Calculated properties

With TASK, we obtain for an ultrathin sheet of rhombohedral Cl1 Sb1 Se1 (space group R-3m) (3-layer slab) a hole mass (harmonic mean over directions) of 3.043 m_e. Calculations on CsLiHgSe2 (space group I-4m2) with LDA yield a hole mass (harmonic mean over directions) of 0.320 m_e. With r2SCAN, we obtain for triclinic Cu1 Nb1 O3 (space group P-1) (remark: doubtful) a hole mass (harmonic mean over directions) of 1.625 m_e. Calculations on Ba5SrO6 (space group C2/m) with r2SCAN yield a hole mass (harmonic mean over directions) of 1.044 m_e. Calculations on MgLi2SiSe4 (space group I-42m) with TASK yield a hole mass (harmonic mean over directions) of 1.334 m_e. Calculations on Ga4AsP2Bi (space group P-42m) with mBJ yield a hole mass (harmonic mean over directions) of 0.151 m_e. With r2SCAN, we obtain for an ultrathin sheet of orthorhombic Mo1 Te4 W1 (space group Cmm2) (3-layer slab) (remark: doubtful) a hole mass (harmonic mean over directions) of 0.491 m_e. With r2SCAN+D3(BJ), we obtain for monoclinic Ga5 In1 Se5 Te1 (space group Cm) a hole mass (harmonic mean over directions) of 0.300 m_e. Calculations on monoclinic Al3 In1 P2 Sb2 (space group C2) with PBEsol+D3(BJ) yield a hole mass (harmonic mean over directions) of 0.228 m_e. Calculations on monoclinic Bi2 S3 Sb2 Te3 (space group P2/m) with r2SCAN+D4 (remark: doubtful: the gap is so narrow that the bands may be inverted) yield a hole mass (harmonic mean over directions) of 0.212 m_e. Calculations on monoclinic Cs1 Rb1 S4 Sn2 Sr1 (space group Cm) with r2SCAN yield a hole mass (harmonic mean over directions) of 0.636 m_e and an energy of mixing from Cs2SrSn2S4 and Rb2SrSn2S4 in the C2/m structure of 2.233 meV/atom. Calculations on rhombohedral Ba3 Ge1 O9 Si2 (space group R-3m) with r2SCAN yield a hole mass (harmonic mean over directions) of 1.658 m_e, a shear modulus (Hill average) of 89.07 GPa, a Young's modulus (Hill average) of 220.9 GPa, an elastic constant C11 of 265.4 GPa, an elastic constant C12 of 93.78 GPa and an elastic constant C13 of 42.28 GPa. Calculations on an ultrathin sheet of monoclinic Br4 In1 O1 Ta1 (space group C2) (1-layer slab) with rVV10 (remark: doubtful) yield a hole mass (harmonic mean over directions) of 0.466 m_e. Calculations on tetragonal Cd1 Na1 P1 S4 (space group I-4) with r2SCAN yield a hole mass (harmonic mean over directions) of 1.625 m_e. Calculations on InGaAl8As8Sb2 (space group C2) with EV93 (remark: doubtful) yield a hole mass (harmonic mean over directions) of 0.394 m_e. With PBEsol+D3(BJ), we obtain for orthorhombic Al1 As5 B1 Ga3 (space group Imm2) a hole mass (harmonic mean over directions) of 0.139 m_e. Calculations on monoclinic Ag4 Ge2 S4 Se1 Te1 (space group Cm) with r2SCAN (remark: doubtful) yield a hole mass (harmonic mean over directions) of 0.269 m_e. With mTASK, we obtain for triclinic Al4 Ga4 S1 Se1 Te10 (space group P1) a hole mass (harmonic mean over directions) of 0.619 m_e. With r2SCAN+D3(BJ), we obtain for HfSi2C3 (space group Imm2) a hole mass (harmonic mean over directions) of 0.903 m_e. With HSE12, we obtain for triclinic Cd1 Hg1 Mg4 Se6 (space group P1) (remark: doubtful) a hole mass (harmonic mean over directions) of 0.459 m_e. With PBEsol, we obtain for La5NO2SeS3 (space group Cm) a hole mass (harmonic mean over directions) of 1.930 m_e and an energy of mixing from La5NO2S4 and La5NO2Se4 in the C2/m structure of 7.208 meV/atom. With MS-PBEl, we obtain for Fe2Sb2SeS (space group P-1) (remark: doubtful) a hole mass (harmonic mean over directions) of 1.181 m_e. With MS-PBEl, we obtain for monoclinic Cd2 Pb2 S5 Sn1 (space group Cm) a hole mass (harmonic mean over directions) of 0.407 m_e. With r2SCAN, we obtain for scheelite-type LuVO4 a hole mass (harmonic mean over directions) of 2.110 m_e. With r2SCAN+D3(BJ)-ATM, we obtain for orthorhombic Ga1 In1 O4 Sr1 (space group Imma) a hole mass (harmonic mean over directions) of 2.266 m_e, a highest zone-centre vibration of the computed cell of 653.1 cm⁻¹ and an energy of mixing from SrIn2O4 and SrGa2O4 in the Fd-3m structure of 7.316 meV/atom. With HSE06, we obtain for monoclinic In1 Rb1 Se2 (space group C2/m) (remark: doubtful) a hole mass (harmonic mean over directions) of 0.542 m_e. With r2SCAN+rVV10, we obtain for monoclinic Pt1 S6 Sn2 (space group C2/m) a hole mass (harmonic mean over directions) of 0.842 m_e. With PBEsol, we obtain for CsSbF4 (space group C2) (remark: doubtful) a hole mass (harmonic mean over directions) of 4.763 m_e. With PBEsol, we obtain for monoclinic Al1 Ga2 In1 Se6 (space group C2/c) a hole mass (harmonic mean over directions) of 0.349 m_e, a shear modulus (Hill average) of 23.87 GPa, a Young's modulus (Hill average) of 62.79 GPa, a Poisson's ratio (Hill average) of 0.315 and a longitudinal speed of sound in a polycrystal of 4.077 km/s. Calculations on hexagonal Ac1 At3 (space group P63/m) with SCAN+rVV10 yield a hole mass (harmonic mean over directions) of 0.560 m_e. With PBEsol+D3, we obtain for orthorhombic Be1 S2 Zn1 (space group Pmn21) (remark: doubtful) a hole mass (harmonic mean over directions) of 0.700 m_e. Calculations on triclinic Al1 C4 Cs2 Ga1 O12 (space group P-1) with LDA (remark: doubtful) yield a hole mass (harmonic mean over directions) of 5.186 m_e.